Ge2Hf3SiTi3(10-10) (space group P-62m), 18.1 Å thick layer; vdW-DF3-opt2; N(E) within ~0.2 eV of EF: 0.767 states/eV per atom
intermetallic Fe2Ir3RhPt3 (space group Cm); MACE-MPA-0 (machine-learned potential) (remark: not the ground state); ΔHf: -0.05 eV atom⁻¹